Simulation summary

[r²SCAN] MnPd7As2Te2 (space group I4/mmm, No. 139): calculated electronic band gap Eg with SOC included = 0.00 eV
[r²SCAN] Pd5PtAl6 (space group Immm): calculated electronic band gap Eg with SOC included = 0.00 eV